| formula | case | functional | remark | result |
|---|---|---|---|---|
| a-InGaZnO4 surface at a coverage of 6.9 OH/nm² | band of the umbrella of CH3 bonded to Ga (2 modes per cell) at the reacting site before the step O-GaMe2* + H2O → O-GaMe(OH)* + CH4 (earlier: GaMe3 binds at O-H and loses Me as CH4), 1.2 nm² cell | r2SCAN+rVV10 | such values missed their lab check in r2SCAN+rVV10; one small patch, and a learned potential made the glass | lowest harmonic normal-mode frequency within the band 1208 cm-1; harmonic wavenumber of the highest mode in the band 1222 cm-1 |
| bare Si(100), with buckled dimers (p(2×2)) | band of the rock of CH3 bonded to N (the highest in wavenumber of 3 such; 3 modes per cell) at the reacting site after the step HfCp(NMe2)3 → Hf(C5H5)(NMe2)2* + NMe2*, 1.2 nm² cell | r2SCAN+rVV10 | the product may have lower forms | lowest harmonic normal-mode frequency within the band 1233 cm-1; harmonic wavenumber of the highest mode in the band 1265 cm-1; vibrational wavenumber (harmonic, probing field normal to the surface) 1263 cm-1; ν̃_harm for in-plane polarised light 1242 cm-1 |
| amorphous Si3N4 at surface coverages of 4.3 nm⁻² for NH2 and 4.3 nm⁻² for NH | band of the rock of CH3 bonded to N (the 4th highest in wavenumber of 4 such; 5 modes per cell) at the reacting site after the step N-H* + Hf(NMe2)4 → N-Hf(NMe2)3* + HNMe2, 1.2 nm² cell | r2SCAN+rVV10 | such values missed their lab check in r2SCAN+rVV10; one small patch, and a learned potential made the glass; the product may have lower forms | lowest harmonic normal-mode frequency within the band 1079 cm-1; harmonic wavenumber of the highest mode in the band 1100 cm-1 |
| TiN(111) with a full layer of O on the sites of the next N layer and H on one O in three | band of the symmetric C-H stretch of CH3 bonded to Si (3 modes per cell) at the reacting site after the step O-H* + SiMe3(NMe2) → O-SiMe3* + HNMe2, 0.9 nm² cell | r2SCAN+rVV10 | such values missed their lab check in r2SCAN+rVV10; an idealized termination; the product may have lower forms | lowest harmonic normal-mode frequency within the band 3010 cm-1; harmonic wavenumber of the highest mode in the band 3018 cm-1 |
| Ru(0001) covered by a quarter monolayer of hcp-hollow O in a (2×2) structure | band of the in-plane vibration of H bonded to three Ru (the lower in wavenumber of 2 such; 2 modes per cell) at the reacting site after the step H2 → H* + H* (H2 dissociates at a bond to H), 1.0 nm² cell | r2SCAN+rVV10 | such values missed their lab check in r2SCAN+rVV10; the product may have lower forms | lowest harmonic normal-mode frequency within the band 733 cm-1; harmonic wavenumber of the highest mode in the band 754 cm-1 |
| hydroxylated m-HfO2(-111) (2.3 terminal OH and 2.3 μ-OH per nm²) | band of the bend of OH bonded to two Hf (the 6th highest in wavenumber of 7 such; 2 modes per cell) at the reacting site before the step O-H* + O-Hf(OH)3* → (O)2Hf(OH)2* + H2O (earlier: HfCl4 binds at O-H and loses Cl as HCl, then H2O replaces the grafted group's Cl with OH, releasing HCl (three times)), 1.3 nm² cell | r2SCAN+rVV10 | such values missed their lab check in r2SCAN+rVV10 | lowest harmonic normal-mode frequency within the band 620 cm-1; harmonic wavenumber of the highest mode in the band 641 cm-1 |
| α-cristobalite SiO2(101) slab bearing 4.9 single silanols (≡Si-OH) per square nanometer of surface | band of the O-H stretch of OH bonded to Si (2 modes per cell) at the reacting site after the step Ga-O-H* + HfCl4 → Ga-O-HfCl3* + HCl (earlier: GaMe3 binds at O-H and loses Me as CH4, then H2O replaces the grafted group's Me with OH, releasing CH4 (twice)), 1.6 nm² cell | r2SCAN+rVV10 | such values missed their lab check in r2SCAN+rVV10; the product may have lower forms | lowest harmonic normal-mode frequency within the band 3808 cm-1; harmonic wavenumber of the highest mode in the band 3818 cm-1; vibrational wavenumber (harmonic, probing field normal to the surface) 3816 cm-1; ν̃_harm for in-plane polarised light 3810 cm-1 |
| hydroxylated α-Al2O3(0001) surface with 15.3 bridging OH groups per nm² | band of the Al-O stretch of OH bonded to two Al and Ru (2 modes per cell) at the reacting site after the step Ru(dmbd)(CO)3 → Ru(dmbd)(CO)2* + CO (dmbd = 2,3-dimethylbutadiene), 1.4 nm² cell | r2SCAN+rVV10 | such values missed their lab check in r2SCAN+rVV10; the product may have lower forms | lowest harmonic normal-mode frequency within the band 582 cm-1; harmonic wavenumber of the highest mode in the band 597 cm-1 |
| H-terminated Ge(111) (one H per surface Ge atom) | band of the umbrella of CH3 bonded to Si (3 modes per cell) at the reacting site after the step Ge-H* + SiMe3(NMe2) → Ge-SiMe3* + HNMe2, 1.2 nm² cell | r2SCAN+rVV10 | the product may have lower forms | lowest harmonic normal-mode frequency within the band 1257 cm-1; harmonic wavenumber of the highest mode in the band 1269 cm-1 |
| clean (110) surface of molybdenum | band of the C-H stretch of CH3 bonded to N (the higher in wavenumber of 2 such; 2 modes per cell) at the reacting site before the step NMe2* → NMe* + CH3* (earlier: NMe2 is adsorbed alone), 1.1 nm² cell | r2SCAN+rVV10 | such values missed their lab check in r2SCAN+rVV10 | lowest harmonic normal-mode frequency within the band 2976 cm-1; harmonic wavenumber of the highest mode in the band 2980 cm-1 |